Computed values

According to DFT-PBEsol, a neutral O self-interstitial in CdNiO$_2$ [#166] (32-atom cell) has a cell spin magnetic moment of 0.094 μB and a highest spin magnetic moment among all atomic sites of 1.458 μB.

According to revTPSS, a neutral As vacancy (site 1 of 2) in Ga5P2As3 [Cm] (30-atom cell) (remark: doubtful: the moment doesn't fit the electron count, so bands are partly filled on this k-mesh) has a cell spin magnetic moment of 0.889 μB and a highest spin magnetic moment among all atomic sites of 0.153 μB.

According to DFT-PBE, a neutral N vacancy in willemite-II Si3N4 [I-43d] (28-atom cell) has a cell spin magnetic moment of 1 μB and a highest spin magnetic moment among all atomic sites of 0.195 μB.

At the DFT-PBE level, a neutral vacant Al site in AlGaN$_2$ [#115] (32-atom cell) (remark: doubtful: the cell, or its vacuum, may be too small for this result) shows a cell spin magnetic moment of 1 μB and a highest spin magnetic moment among all atomic sites of 0.317 μB.

At the LAK level, a neutral Ga vacancy in zinc-blende GaP [F-43m] (32-atom cell) (remark: doubtful: the moment doesn't fit the electron count, so bands are partly filled on this k-mesh) shows a cell spin magnetic moment of 1.889 μB and a highest spin magnetic moment among all atomic sites of 0.193 μB.

At the DFT (LDA) level, C substituting for N in ScGa2AlN4 [P-42m] (12.5% C) shows a cell spin magnetic moment of 1 μB and a highest spin magnetic moment among all atomic sites of 0.650 μB.

At the revTPSS level, In substituting for Mo (next to 5 S and 1 Se) in W2Mo2S5Se3 [Cm] (1 in 4) (remark: doubtful) shows a cell spin magnetic moment of 0.004 μB and a highest spin magnetic moment among all atomic sites of 0.002 μB.

At the PBEsol0 level, a neutral vacant C site (site 3 of 4) in C$_6$Si$_5$Sn [#146] (24-atom cell) (remark: doubtful) shows a cell spin magnetic moment of 0.500 μB and a highest spin magnetic moment among all atomic sites of 0.131 μB.

At the DFT-PBEsol level, Ru-site Fe in Al$_2$Ru [#139] (under -0.5% of biaxial strain in the (001) plane, 1 in 9) (remark: doubtful) shows a cell spin magnetic moment of 0.296 μB and a highest spin magnetic moment among all atomic sites of 0.320 μB.

At the DFT-PBEsol level, Fe substituting for Ti in BaSrTi2O6 [I4mm] (1 in 6) (remark: doubtful: the moment doesn't fit the electron count, so bands are partly filled on this k-mesh) shows a cell spin magnetic moment of 2.127 μB and a highest spin magnetic moment among all atomic sites of 1.763 μB.

At the DFT (r2SCAN) level, F substituting for O (site 5 of 7) in SnP2O7 [P-1] (1 in 28) shows a cell spin magnetic moment of 1 μB and a highest spin magnetic moment among all atomic sites of 0.142 μB.

According to DFT-PBE, a neutral vacant B site in boron nitride (BN) [#119] (under -2% of biaxial strain in the (001) plane, 32-atom cell) has a cell spin magnetic moment of 3 μB and a highest spin magnetic moment among all atomic sites of 0.360 μB.

At the rVV10 level, a neutral W-on-Se antisite defect (next to 3 Mo) in MoSe$_4$W [#187] (24-atom cell) (remark: doubtful: the moment doesn't fit the electron count, so bands are partly filled on this k-mesh) shows a cell spin magnetic moment of 1.867 μB and a highest spin magnetic moment among all atomic sites of 0.698 μB.

At the revPBE level, Li-site Pb in cubic cesium lithium molybdate (1 in 4) (remark: doubtful) shows a cell spin magnetic moment of 0.958 μB.

According to DFT-PBE, N substituting for O (site 3 of 3) in β-Ga2O3 [C2/m] (1 in 18) has a cell spin magnetic moment of 1 μB and a highest spin magnetic moment among all atomic sites of 0.748 μB.

At the DFT-PBEsol level, Ba-site Lu in tetragonal barium peroxide [#139] (1 in 8) shows a cell spin magnetic moment of 0.999 μB and a highest spin magnetic moment among all atomic sites of 0.430 μB.